Computed values

cubic Ru16AuSi15 (No. 225) was studied in DFT (r2SCAN), where its formation energy equals -0.6 eV/atom. Within revTPSS, orthorhombic MnFeB (No. 69) is found to have a formation energy of -0.4 eV/atom. triclinic K7LiCa8Bi8Cl48 (No. 1) was studied in HSEsol, where its formation energy equals -1.8 eV/atom. Within r²SCAN+rVV10, monoclinic CsKGeS2 (No. 12) is found to have a formation energy of -1.0 eV/atom.